Simulation summary

Formula & Case & Theory & Remark & Result \\
\hline
gaseous MoCp & name: (cyclopentadienyl)molybdenum & CCSD(T)//ωB97X-D3(BJ) & - & adiabatic electron affinity (EA_a) 1.12 eV \\
gaseous V(SiH3)3 & name: tris(silyl)vanadium & PBE0-D3(BJ)//ωB97X-D3(BJ) & not checked against measurements & adiabatic electron affinity (AEA) for forming the rearranged anion 2.63 eV; vertical electron detachment energy of the rearranged anion 3.19 eV \\
gaseous AlH(AsH3) & name: (arsine)hydridoaluminium & PBE0-D3(BJ)//ωB97X-D3(BJ) & not checked against measurements; the neutral has a lower form; this method's vertical and adiabatic electronic energies are in an impossible order, so at least one is poor & adiabatic electron affinity (AEA) for forming the rearranged anion 2.25 eV \\
gaseous SbMe2(OiPr) & name: isopropoxodimethylantimony & ωB97M-V//ωB97X-D3(BJ) & not checked against measurements; the ion is at best metastable & adiabatic electron affinity (EA_a) -0.23 eV; anion VDE 0.44 eV \\
gaseous Cu(nacnac)(C2H4) & name: (N,N'-dimethyl-2,4-pentanediiminato)(ethylene)copper & ωB97M-V//ωB97X-D3(BJ) & not checked against measurements; the ion is at best metastable & adiabatic electron affinity (AEA) for forming the rearranged anion -0.65 eV; vertical electron detachment energy of the rearranged anion 1.53 eV \\
gaseous BCl2(NEt2) & name: dichloro(diethylamino)borane & CCSD(T)//ωB97X-D3(BJ) & not checked against measurements; the ion is at best metastable; a dipole-bound anion wouldn't show in this basis & adiabatic electron affinity (EA_a) -0.69 eV \\
gaseous CrO & name: chromium monoxide & r2SCAN-D4//ωB97X-D3(BJ) & a ground state's spin is unsure & adiabatic electron affinity (EA_a) 1.25 eV \\
gaseous PtMe(PMe3) & name: methyl(trimethylphosphine)platinum & ωB97M-V//ωB97X-D3(BJ) & not checked against measurements & adiabatic electron affinity (EA_a) 1.51 eV \\
gaseous AuCl2 & name: gold dichloride & PBE0-D3(BJ)//ωB97X-D3(BJ) & - & adiabatic electron affinity (EA_a) 4.24 eV \\
gaseous RhO2 & name: rhodium dioxide & CCSD(T)//ωB97X-D3(BJ) & - & adiabatic electron affinity (EA_a) 2.70 eV \\
gaseous CuCp(NCMe) & name: (acetonitrile)(cyclopentadienyl)copper & r2SCAN-D4//ωB97X-D3(BJ) & not checked against measurements; the ion may have a lower form & adiabatic electron affinity (AEA) for forming the rearranged anion 0.28 eV \\
gaseous AgO & name: silver monoxide & r2SCAN-D4//ωB97X-D3(BJ) & - & adiabatic electron affinity (EA_a) 1.38 eV \\
gaseous BMe2(SMe2) & name: (dimethyl sulfide)dimethylboron & ωB97M-V//ωB97X-D3(BJ) & not checked against measurements & adiabatic electron affinity (anion is a weakly bound complex of fragments) 1.15 eV \\
gaseous MgCp(tBu) & name: (tert-butyl)(cyclopentadienyl)magnesium & ωB97M-V//ωB97X-D3(BJ) & not checked against measurements; the ion is at best metastable & adiabatic electron affinity (EA_a) -0.05 eV; anion VDE 0.41 eV \\
gaseous AgCl & name: silver monochloride & ωB97M-V//ωB97X-D3(BJ) & - & adiabatic electron affinity (EA_a) 1.42 eV \\
gaseous Co(CO)(NO)(NCMe) & name: (acetonitrile)(carbonyl)(nitrosyl)cobalt & r2SCAN-D4//ωB97X-D3(BJ) & not checked against measurements; the double hybrid and the other functionals disagree; the ion may have a lower form & adiabatic electron affinity (AEA) for forming the rearranged anion 1.24 eV \\